DFT results

1. 0.5 ML O(3-fold hollow)/Mo(110)-(2×1), surface Mo atom (bonded to O and 10 Mo, and to As of the adsorbate; 1.1 Å below the adsorbate-free surface's top heavy atom) beside intact adsorbed AsH3, adsorption density 0.89 nm⁻²: r2SCAN ΔSCF on r2SCAN+rVV10 geometries (remark: its lab check passed, but had no case like this; at best metastable, as a reacted form is lower) core-level Mo 3d5/2 binding energy (from the Fermi level, calibrated to one measured line) 227.97 eV, core-level Mo 3d5/2 binding-energy shift (relative to the substrate's own line) 0.07 eV, initial-state part of the Mo 3d5/2 shift (relative to the substrate's own line) 0.21 eV, final-state (screening) part of the Mo 3d5/2 shift (relative to the substrate's own line) -0.14 eV
2. (-111)-oriented monoclinic HfO2 after surface hydroxylation (2.3 × 10¹⁴ terminal and 2.3 × 10¹⁴ bridging OH groups/cm²), Mo atom (in F5Mo; bonded to 5 F, and to 2 O of the surface) of the adsorbed product of the step O-H* + MoF6 → O-MoF5* + HF, adsorption density 0.76 nm⁻²: HSE06 ΔSCF on r2SCAN+rVV10 geometries (remark: its lab check passed, but had no case like this; its calibration, in a metal, may not carry over; the product may have lower forms; less sure, as electrons probably drifted into a level that the hole pulls down; functionals disagree widely; less sure for a transition metal in a compound) core-level Mo 3d5/2 binding energy (from the vacuum level of the adsorbate-free surface, calibrated to one measured line) 240.07 eV
3. α-cristobalite SiO2(101) with 4.9 Q³ silanols/nm², Mo atom (in Cl3H2MoN; bonded to N and 3 Cl, and to O of the surface) of the adsorbed product of the step O-MoCl4* + NH3 → O-MoCl3(NH2)* + HCl (earlier: MoCl5 binds at O-H and loses Cl as HCl), adsorption density 0.61 nm⁻²: r2SCAN ΔSCF on r2SCAN+rVV10 geometries (remark: its lab check passed, but had no case like this; its calibration, in a metal, may not carry over; the product may have lower forms; about the mean of a spin-split line; functionals disagree widely; less sure for a transition metal in a compound) core-level Mo 3d5/2 binding energy (from the vacuum level of the adsorbate-free surface, calibrated to one measured line) 238.13 eV
4. clean RuAl(110), Mo atom (bonded to O and 4 Cl, and to Al and Ru of the surface) of intact adsorbed MoOCl4, adsorption density 1.00 nm⁻²: PBEsol ΔSCF on r2SCAN+rVV10 geometries (remark: its lab check passed, but had no case like this; its calibration, in a metal, may not carry over; at best metastable, as a reacted form is lower; less sure for a transition metal in a compound) core-level Mo 3d5/2 binding energy (from the Fermi level, calibrated to one measured line) 228.53 eV
5. amorphous Al2O3 with 7.2 OH per nm², Mo atom (in C8H25MoN4; bonded to 4 N, and to O of the surface) of reacted Mo(NMe2)4 (turned into C8H25MoN4 (with H from the slab, on O)), coverage 0.90 per nm²: HSE06 ΔSCF on r2SCAN+rVV10 geometries (remark: its lab check passed, but had no case like this; one small patch, and a learned potential made the glass; the surface is metastable, as it has a lower form; its calibration, in a metal, may not carry over; other products may be lower; less sure for a transition metal in a compound) core-level Mo 3d5/2 binding energy (from the vacuum level of the adsorbate-free surface, calibrated to one measured line) 235.16 eV
6. bare Cu(111), Mo atom (in MoO2; bonded to 2 O, and to 3 Cu of the surface) of the adsorbed product of the step MoO2Cl* → MoO2* + Cl* (earlier: MoO2Cl2 dissociates at its bond to Cl), coverage 1.14 per nm²: PBEsol ΔSCF on r2SCAN+rVV10 geometries (remark: its lab check passed, but had no case like this; its calibration, in a metal, may not carry over; the product may have lower forms; about the mean of a spin-split line; less sure for a transition metal in a compound) core-level Mo 3d5/2 binding energy (from the Fermi level, calibrated to one measured line) 228.49 eV
7. bare NiSi(010), in the setting Pnma, whose b is the shortest axis, Mo atom (in F5Mo; bonded to 5 F, and to Si and Ni of the surface) of reacted MoF6 (split into F4Mo (on Ni and Si) and 2 × F (on Si)), coverage 0.89 per nm²: PBEsol ΔSCF on r2SCAN+rVV10 geometries (remark: its lab check passed, but had no case like this; the thin slab distorts; the surface is metastable, as it has a lower form; its calibration, in a metal, may not carry over; other products may be lower; less sure for a transition metal in a compound) core-level Mo 3d5/2 binding energy (from the Fermi level, calibrated to one measured line) 229.25 eV
8. bare (10-10) facet of hexagonal wurtzite ZnO, Mo atom (in MoO2; bonded to 2 O, and to 3 O of the surface) of the adsorbed product of the step MoO2Cl* → MoO2* + Cl* (earlier: MoO2Cl2 dissociates at its bond to Cl), adsorption density 0.75 nm⁻²: HSE06 ΔSCF on r2SCAN+rVV10 geometries (remark: its lab check passed, but had no case like this; its calibration, in a metal, may not carry over; the product may have lower forms; less sure, as electrons probably drifted into a level that the hole pulls down; functionals disagree widely; less sure for a transition metal in a compound) core-level Mo 3d5/2 binding energy (from the vacuum level of the adsorbate-free surface, calibrated to one measured line) 237.73 eV